At the DFT-LDA level, Y3Tl (space group Pm-3m) (-1.5% biaxial strain in the (111) plane) shows a volume of 25.6 Å³/atom.
According to GGA-PBEsol, CuAl6 intermetallic (space group I4/mmm) (-1.5% biaxial strain in the (001) plane) has a volume of 15.1 Å³/atom.
At the rev-vdW-DF2 level, HfSnSe2Te2 (space group P3m1) (at 6 GPa) shows a volume of 24.7 Å³/atom.
At the rev-vdW-DF2 level, the niobium tin selenide NbSn2Se6 (space group C2/m) (at 0.5 GPa) shows a volume of 25.0 Å³/atom.